Computed values

| compound | space group | theory | energy relative to the composition-weighted average of RbTaO₃ and KTaO₃ in their C2/m forms [meV/atom] |
|---|---|---|---|
| potassium rubidium tantalum oxide KRbTa₂O₆ | C2/m | DFT-PBEsol | -2.103 |
| K3RbTa4O12 | C2 | DFT-PBEsol | -0.424 |